DFT results

crystal, symmetry, system, theory, remark, result
UBiTe, P4/nmm, +2% biaxial strain in the (001) plane, PET-OMat-S (machine-learned potential), -, V/N 30.7 Å³/atom
C4H12Cl2PtS2, P2_1/c, at 1 GPa, ωB97X, -, calculated minimum vertical band gap 9.251 eV
PbNiBiF, P4/nmm, "+1.5% uniaxial strain along [001], other dimensions held", LDA, "doubtful: the k-mesh, or the interpolation on it, may be too coarse", "near-Fermi-level density of states (DOS, window half-width ≈ 0.2 eV) 0.645 states/eV per atom"
AlYAg2, Fm-3m, -, HSE03, -, V/N 19.9 Å³/atom